DFT (r2SCAN) predicts that TiV₄W₅ (space group #123) has a reflectivity (450 nm) of 54 %, a reflectivity (550 nm) of 55 %, a reflectivity (633 nm) of 57 % and a reflectivity (650 nm) of 57 %. DFT (r2SCAN) predicts that La₃Ni₄As₄ (space group #71) has a reflectivity (450 nm) of 39 %, a reflectivity (550 nm) of 43 %, a reflectivity (633 nm) of 44 % and a reflectivity (650 nm) of 44 %. DFT (r2SCAN) gives La₂CoGaSn (space group #123) a reflectivity (450 nm) of 55 %, a reflectivity (550 nm) of 50 %, a reflectivity (633 nm) of 49 % and a reflectivity (650 nm) of 49 %. DFT (r2SCAN) gives Mg₂Ir₃PdSn₄ (space group #115) a reflectivity (450 nm) of 54 %, a reflectivity (550 nm) of 58 %, a reflectivity (633 nm) of 59 % and a reflectivity (650 nm) of 59 %.